Q: What does r2SCAN+SOC give for V2NbGa2 (space group P4/mbm) (-2.4% strain applied along the [110] axis)?
A: The density of states within about 0.2 eV of the Fermi level is 0.470 states/eV per atom.